Simulation summary

We ran HSE on Sc on C's site in 3C-SiC (F-43m) (charge +3, Sc relaxed off the site, like an interstitial beside a vacancy) (remark: from a small supercell, whose images affect the defect strongly; rough, as an atom is too loosely held to be harmonic) and found that its minimum principal value of the onsite force-constant tensor Φii of the scandium atom is 7.5 eV/Å², its on-site force constant of Sc along the intermediate principal axis is 14.6 eV/Å² and its on-site spring constant k_max of scandium in the direction of greatest stiffness is 31.5 eV/Å².
We ran HSE06 on r2SCAN geometries on an O atom (bonded to 2 Ga and 1 Zn; 2.90 Å from the defect) at an O vacancy holding one H (charge +1; as H on metal; the missing O was bonded to 2 Ga and 1 Zn; nearest metals Ga at 1.7 Å, Zn at 1.8 Å, Ga at 3.0 Å, Zn at 3.5 Å and Zn at 3.5 Å) in amorphous Ga-Zn mixed oxide with a molar Ga-to-Zn ratio of 1:5 (remark: such values missed their lab check; a learned potential made the glass; includes a lasting rearrangement of the glass) and found that its nuclear quadrupole coupling constant C_Q of ¹⁷O is 5.22 MHz.